Computed values

formula, space group, system, theory, remark, result
AuPd, #166, +2.25% biaxial strain in the (0001) plane, DFT-PBE, -, DOS near E_F (about ±0.2 eV) 0.652 states/eV per atom; mean Fermi speed 4.892 10⁵ m/s
ordered W0.75Mo0.25, #10, -2.4% biaxial strain in the (100) plane, rev-vdW-DF2, -, DOS near E_F (about ±0.2 eV) 0.495 states/eV per atom; mean Fermi speed 7.443 10⁵ m/s
HfNbP2, #187, -, DFT-PBEsol, -, DOS near E_F (about ±0.2 eV) 0.429 states/eV per atom
Bi3Ga2In, #156, +1.6% biaxial strain in the (0001) plane, DFT-r2SCAN, -, DOS near E_F (about ±0.2 eV) 0.078 states/eV per atom
NbSi4Ti, #38, -, DFT-r2SCAN, -, DOS near E_F (about ±0.2 eV) 0.396 states/eV per atom
AsGaInN, #156, -, DFT-PBEsol, -, DOS near E_F (about ±0.2 eV) 0.108 states/eV per atom
CuSr2CBr, P4/mmm, -, DFT-PBEsol, -, DOS near E_F (about ±0.2 eV) 0.301 states/eV per atom
Ga3Ge2, #166, -, optB88-vdW, -, DOS near E_F (about ±0.2 eV) 0.448 states/eV per atom
SbTe3, #160, -, AM05, -, DOS near E_F (about ±0.2 eV) 0.639 states/eV per atom; mean Fermi speed 7.737 10⁵ m/s
N5V2W3, #187, +2.4% uniaxial strain along [0001], DFT-PBE, -, DOS near E_F (about ±0.2 eV) 0.371 states/eV per atom; energy relative to the unstrained structure 11.19 meV per atom; tension-positive uniaxial stress 15.43 GPa
TiSi (titanium monosilicide), #65, -, DFT-r2SCAN, -, DOS near E_F (about ±0.2 eV) 0.518 states/eV per atom; mean Fermi speed 4.682 10⁵ m/s
NiSb2 (nickel diantimonide), #58, -, DFT-PBEsol, -, DOS near E_F (about ±0.2 eV) 0.413 states/eV per atom
AuC6, #191, at 12 GPa, DFT-PBEsol, -, DOS near E_F (about ±0.2 eV) 0.134 states/eV per atom
As3Ga4N, #215, -, DFT (LDA), doubtful, DOS near E_F (about ±0.2 eV) 0.079 states/eV per atom
CdPbSiTe4, #160, -, LAK, -, DOS near E_F (about ±0.2 eV) 0.471 states/eV per atom
Ga2PSb, P3m1, -, WC, doubtful, DOS near E_F (about ±0.2 eV) 0.052 states/eV per atom